Computed values

Au1 Ca4 Rh1 (space group P4/mmm, #123) / r2SCAN / Drude plasma frequency 2.69 eV / Fermi-surface rms average of v_F 5.02 ×10⁵ m/s / interconnect figure of merit ρλ 34.5 ×10⁻¹⁶ Ω m² / ω_p,min 2.58 eV / maximum plasma frequency 2.75 eV / product of resistivity and electron mean free path along the most favourable axis 33.0 ×10⁻¹⁶ Ω m²
Zn2Sn (space group Imm2) / r2SCAN / EFG tensor eigenvalue V_zz for Sn -8.40 ×10²¹ V/m² / Sn-site field-gradient asymmetry parameter 0.39
Fe8 Sc1 Ti3 (space group R3m, #160) / r2SCAN / shortest Fe–Fe distance 2.42 Å / distance between the nearest titanium and iron atoms 2.82 Å / distance between the nearest scandium and iron atoms 2.86 Å
Co1 La6 Mg2 Ru1 (space group Fm3̄m, #225) / r2SCAN / unscreened free-electron (Drude) plasma energy 3.66 eV / lowest plasmon excitation energy 10.12 eV / negative of the ratio of the real to the imaginary part of the permittivity at 633 nm 0.40 / solar absorptance of an opaque sample 38 % / light transmittance τ_v of a 10 nm layer 34 % / ⟨ε_2^inter⟩ (800–2500 nm) 38
Cr1 Ir2 Ru6 (space group C2/m, #12) / r2SCAN / Drude plasma frequency 4.52 eV / Fermi-surface rms average of v_F 3.50 ×10⁵ m/s / interconnect figure of merit ρλ 9.57 ×10⁻¹⁶ Ω m² / ω_p,min 3.81 eV / maximum plasma frequency 5.26 eV / product of resistivity and electron mean free path along the most favourable axis 7.36 ×10⁻¹⁶ Ω m²
C₈H₂₄Ge₂InP (space group P1̄, #2) / r²SCAN+rVV10 / ⟨V_Bader⟩(In) 21.4 Å³ / ⟨V_Bader⟩(Ge) 13.1 Å³ / ⟨V_Bader⟩(C) 13.4 Å³ / ⟨V_Bader⟩(P) 28.4 Å³ / ⟨V_Bader⟩(H) 7.3 Å³
Ti2Ta5Nb5 (space group C2/m) / r2SCAN / EFG tensor eigenvalue V_zz for Ti 0.41 ×10²¹ V/m² / Ti-site field-gradient asymmetry parameter 0.37 / Ti quadrupolar coupling magnitude 2.46 MHz / highest Ti NQR frequency 0.519 MHz
Ca2 Ni12 Si7 (space group P6̄, #174) / r2SCAN / ΔH_f -0.57 eV per atom
Sr1 Y5 Zn6 (space group Cmmm, #65) / r2SCAN / unscreened free-electron (Drude) plasma energy 3.57 eV / lowest of the three principal unscreened plasma energies 3.04 eV / lowest plasmon excitation energy 12.44 eV / solar absorptance of an opaque sample 46 % / light transmittance τ_v of a 10 nm layer 28 % / spectral width of the indefinite-permittivity range 0.00 eV
Rh3Sn (space group I4/mmm) / r2SCAN / unscreened free-electron (Drude) plasma energy 3.80 eV / lowest of the three principal unscreened plasma energies 3.62 eV / negative of the ratio of the real to the imaginary part of the permittivity at 633 nm 0.16 / solar absorptance of an opaque sample 35 % / light transmittance τ_v of a 10 nm layer 13 % / ⟨ε_2^inter⟩ (800–2500 nm) 46
Au1 Ir2 Ta2 (space group P4/mbm, #127) / r2SCAN / EFG tensor eigenvalue V_zz for Ta 29.6 ×10²¹ V/m² / Ta-site field-gradient asymmetry parameter 0.33 / Ta quadrupolar coupling magnitude 2266 MHz / highest Ta NQR frequency 480 MHz
Ni2 Sn1 Ti2 (space group Cmmm, #65) / r2SCAN / product of resistivity and electron mean free path along the least favourable axis 33.8 ×10⁻¹⁶ Ω m²
Al1 Ir3 Sc4 (space group P4/mmm, #123) / r2SCAN / μ_0M_s 0.015 T / spin polarisation P(E_F) 31 %
Ca1 Ga2 O4 (space group Pbcm, #57) / r²SCAN with spin–orbit coupling / valence-band spin splitting 0.00 meV / valence-band spin-splitting constant 0.00 eV Å / spin splitting of the conduction band 0.00 meV / k-linear conduction-band spin-splitting coefficient 0.00 eV Å
Mg2Ir3Si (space group Cmmm) / r2SCAN / bulk modulus B 191 GPa
Cu1 Te1 Y2 (space group Cmcm, #63) / r²SCAN+rVV10 / Fermi-level DOS including spin-orbit effects 0.45 per eV per atom